Simulation summary

[GGA-PBE] TaNb3C4 (Pm-3m): energy of mixing from TaC and NbC in the Fm-3m structure = -2.571 meV/atom, highest zone-centre vibration of the computed cell = 586.2 cm⁻¹